MS-B86bl predicts that SrCa$_{3}$Hg$_{2}$Ge$_{2}$ (P$\bar{4}$m2) has an enthalpy of formation of -0.59 eV per atom.

DFT (r2SCAN) predicts that Ca4MgCdPd4 (C2/m) has an enthalpy of formation of -0.67 eV per atom.

DFT (PBEsol) predicts that Mg2ScWO6 (C2/m) has an enthalpy of formation of -2.63 eV per atom.

hybrid DFT (HSE06) predicts that SrPt$_{2}$GaAl (I$\bar{4}$m2) has an enthalpy of formation of -0.99 eV per atom.

PET-MAD-S 1.6 (machine-learned potential) predicts that Sn2GeSi2 (R-3m) has an enthalpy of formation of 0.15 eV per atom.

DFT-LDA predicts that K$_{2}$PbHgCl$_{6}$ (R3) (remark: doubtful: it includes the strain energy of another functional's geometry) has an enthalpy of formation of -1.45 eV per atom.

DFT (r2SCAN) gives Na2ZnGeSe4 (Pc) an enthalpy of formation of -0.86 eV per atom.

MACE-MPA-0 (machine-learned potential) predicts that BaCaAg$_{4}$Si$_{4}$ (Cmmm) has an enthalpy of formation of -0.27 eV per atom.